Computed values

## monoclinic BiScNa₂Se₂S₂ in #10, +1% biaxial strain in the (001) plane
LAK results
remark: doubtful
mean electron effective mass: 0.87 m_e

## tetragonal RhTi in #123, +1.5% shear strain between [100] and [001]
DFT (r2SCAN) results
density of states within about 0.2 eV of the Fermi level: 1.168 states/eV per atom
mean Fermi velocity: 3.579 10⁵ m/s
energy relative to the unstrained cell: 0.451 meV/atom
shear stress: 0.703 GPa

## tetragonal Mo₂CaBaO₈ in #82
DFT-PBEsol results
bulk modulus: 70 GPa

## orthorhombic NbHf₂C₂N in #44
PBEsol+DMFT results
largest lasting moment of a d shell in the paramagnet: 0.098 μB
largest instantaneous moment of a d shell: 1.651 μB
mass enhancement of the quasiparticles: 1.044